Q: What does r2SCAN give for diffusion of interstitial In in ZrB2 [P6/mmm] (remark: not checked against measurements; may not be converged with the cell's size; a lower path may be missing)?
A: The formation energy of the highest transition state for In migration, referenced to bulk In is 15.44 eV.

Task: estimate the RPBE on r²SCAN geometries result for diffusion of interstitial Ag in TaN [P-62m] (remark: not checked against measurements; may not be converged with the cell's size).
Answer: formation energy of the highest transition state for Ag migration, referenced to bulk Ag 12.45 eV